AlCuRh2 (space group P4/mmm) was studied in BEEF-vdW, where its electronic DOS in a window of about ±0.4 eV centered on the Fermi energy equals 0.839 states/eV per atom.
Within DFT-r2SCAN, a Sb dopant on a Cu site (site 1 of 2) in Cu3O4Sr (space group Cmmm) (1-in-12 replacement) is found to have an electronic DOS in a window of about ±0.4 eV centered on the Fermi energy of 0.183 states/eV per atom, a spin polarisation near the Fermi level of -45.28 %, a total magnetic moment per cell of 4.258 μB and a largest atomic spin magnetic moment of 0.528 μB.
A La dopant on a Sr site in Ag2S2Sr (space group Fddd) (1-in-6 replacement) was studied in WC (remark: doubtful: it includes the strain energy of another functional's geometry), where its energy of substitution equals 0.18 eV.
A Bi dopant on a W site in C2N3Nb4W (space group P-6m2) (1-in-4 replacement) was studied in SCAN+rVV10, where its electronic DOS in a window of about ±0.4 eV centered on the Fermi energy equals 0.408 states/eV per atom.
Within DFT-PBEsol, Sn4Y3 (space group Cmcm) is found to have a volume per atom of 26.3 Å³/atom.
A neutral As-on-Cd antisite (4-fold site) in KCd4As3 (space group R-3m) (32-atom cell) was studied in LAK, where its electronic DOS in a window of about ±0.4 eV centered on the Fermi energy equals 0.112 states/eV per atom.
A slab cut parallel to the (100) plane of ordered Hg0.5Zn0.5S (thickness ≈ 10 Å, indices referred to the ordered cell, Te substituted for the outermost S) was studied in DFT (LDA), where its calculated E_g^dir equals 1.165 eV.
Ge2Ti2W (space group P4/mbm) was studied in BEEF-vdW (remark: doubtful: it includes the strain energy of another functional's geometry), where its heat of formation equals -0.43 eV atom⁻¹.